Calculated properties

When the (100) surface plane of Ti2CrO6 (space group Cmmm) is calculated with the study of adsorption in BEEF-vdW (on RPBE's structures), the BEEF-vdW error estimate for E_ads(O) is 0.37 eV. We ran the study of adsorption in BEEF-vdW (on RPBE's structures) on the (001) surface plane of Ir2RuCsAs3 (space group F222) (slab: large) and found that its BEEF-vdW error estimate for E_ads(O) is 0.13 eV, its BEEF-vdW ensemble standard deviation of the H2O adsorption energy is 0.21 eV and its standard deviation of E_ads(O) − E_ads(H2O) over the BEEF-vdW ensemble is 0.16 eV. We ran the study of adsorption in BEEF-vdW (on RPBE's structures) on the (100) surface plane of Ge2Ru3O10 (space group Cmmm) (slab: large) and found that its BEEF-vdW error estimate for E_ads(O) is 0.14 eV, its BEEF-vdW ensemble standard deviation of the OOH adsorption energy is 0.32 eV and its standard deviation of E_ads(O) − E_ads(OOH) over the BEEF-vdW ensemble is 0.29 eV. We ran the study of adsorption in BEEF-vdW (on RPBE's structures) on the (0001) surface plane of Ni3Co (space group R-3m) (slab: large) and found that its BEEF-vdW error estimate for E_ads(O) is 0.20 eV. We ran the study of adsorption in BEEF-vdW (on RPBE's structures) on the (01-12) surface plane of Ga7ZnAg8O16 (space group R-3m) (slab: large) and found that its BEEF-vdW error estimate for E_ads(O) is 0.12 eV, its BEEF-vdW ensemble standard deviation of the OOH adsorption energy is 0.25 eV and its standard deviation of E_ads(O) − E_ads(OOH) over the BEEF-vdW ensemble is 0.19 eV.